Simulation summary

At the RPBE on r2SCAN+rVV10 geometries level, a shorted capacitor of polar (Pca21) ZrO2 (111) between Ru(0001) electrodes (6 cation planes thick, hcp Ru strained to fit the film, abrupt single-domain model, polarization counted from cubic fluorite, polarized from bottom to top, with one O vacancy just above cation plane 4 from the bottom (by its place in the cubic fluorite), on a site that is fourfold in the bulk, one per 46 Å², neutral cell) (remark: not checked against measurements) shows an energy of vacancy formation (uncorrected, O2 reservoir at 0 K) of 5.36 eV.
According to r2SCAN+rVV10, a shorted capacitor of polar (Pca21) Hf0.5Zr0.5O2 (111) between Pt(111) electrodes (6 cation planes thick, ordered alloy, fcc Pt strained to fit the film, abrupt single-domain model, polarization counted from cubic fluorite, polarized from bottom to top, with one O vacancy just above cation plane 1 from the bottom (by its place in the cubic fluorite), on a site that is fourfold in the bulk, one per 45 Å², neutral cell) (remark: not checked against measurements; an electrode reconstructed; includes a local reversal of the film's polarization) has an energy of vacancy formation (uncorrected, O2 reservoir at 0 K) of 3.72 eV.